DFT results

| Compound | Symmetry | System | Functional | Remark | Result |
|---|---|---|---|---|---|
| wurtzite AlN | P63mc | interstitial Ti | HSE06 hybrid DFT | a lower state may be missing; this method missed its lab check on levels | full width at half maximum of the emission band at 300 K for electron capture at charge +3 0.67 eV |
| 3C-SiC | F-43m, no. 216 | Ti in an interstitial position | DD-RSH-CAM | a lower state may be missing; this method missed its lab check on levels | PL FWHM (300 K, hole capture, initial charge +2) 0.37 eV |
| rutile SnO<sub>2</sub> | P4<sub>2</sub>/mnm, no. 136 | W dopant on a Sn site | DD-RSH-CAM | - | PL FWHM (300 K, hole capture, initial charge +1) 0.68 eV |
| tetragonal perovskite PbTiO<sub>3</sub> | - | Y dopant on a Pb site | HSE06 hybrid DFT | this method missed its lab check on levels | PL FWHM (300 K, hole capture, initial charge 0) 0.64 eV |
| CuAu-ordered GaAlAs2 | P-4m2 | Bi on Al's site, an ordered alloy | HSE06 hybrid DFT | - | PL FWHM (300 K, hole capture, initial charge 0) 0.20 eV |
| cubic In<sub>2</sub>O<sub>3</sub> | - | Bi dopant on an In site, 24d site, 6-fold O coordination, mean distance 2.19 Å | HSE06 hybrid DFT | a charge may not be stable | PL FWHM (300 K, hole capture, initial charge +1) 0.63 eV |
| rutile TiO<sub>2</sub> | P4<sub>2</sub>/mnm, no. 136 | P dopant on a Ti site | HSE06 hybrid DFT | this method missed its lab check on levels | PL FWHM (300 K, hole capture, initial charge 0) 0.67 eV |
| tetragonal BaTiO<sub>3</sub> | - | Ni dopant on a Ba site | DD-RSH-CAM | the perfect host is probably unstable at 0 K; this method missed its lab check on levels | full width at half maximum of the emission band at 300 K for electron capture at charge +1 0.80 eV |
| sinoite (Si<sub>2</sub>ON<sub>2</sub>) | - | S dopant on an O site | HSE06 hybrid DFT | - | full width at half maximum of the emission band at 300 K for electron capture at charge +1 0.69 eV |
| monoclinic InAl<sub>7</sub>N<sub>8</sub> | Cm, no. 8 | Ag dopant on an Al site, ordered-alloy cell, site 2a, N coordination number 4, mean interatomic distance to these N atoms 1.91 Å | HSE06 hybrid DFT | - | full width at half maximum of the emission band at 300 K for electron capture at charge -1 0.53 eV |
| GaAl7N8 | Cm | Cr on Al's site, an ordered alloy, on the 4b site with 4 N neighbours at a mean 1.89 Å | DD-RSH-CAM | this method missed its lab check on levels | full width at half maximum of the emission band at 300 K for electron capture at charge +1 0.74 eV |
| rhombohedral ZnInGaO<sub>4</sub> | R3m, no. 160 | W dopant on an In site | HSE06 hybrid DFT | - | PL FWHM (300 K, hole capture, initial charge +2) 0.65 eV |
| ZrO2 | Pca21 | interstitial Li | DD-RSH-CAM | the carriers may be the host's own; a lower state may be missing; this method missed its lab check on levels | PL FWHM (300 K, hole capture, initial charge 0) 0.67 eV |
| hexagonal GaN | - | Nb dopant on a Ga site | DD-RSH-CAM | - | PL FWHM (300 K, hole capture, initial charge +1) 0.59 eV |
| cristobalite-like GeSe<sub>2</sub> | I-42d, no. 122 | Mo dopant on a Ge site | DD-RSH-CAM | - | PL FWHM (300 K, hole capture, initial charge -1) 0.39 eV |
| beta-Si3N4 | P63/m | Ba on Si's site | DD-RSH-CAM | a charge may not be stable | full width at half maximum of the emission band at 300 K for electron capture at charge -1 0.76 eV |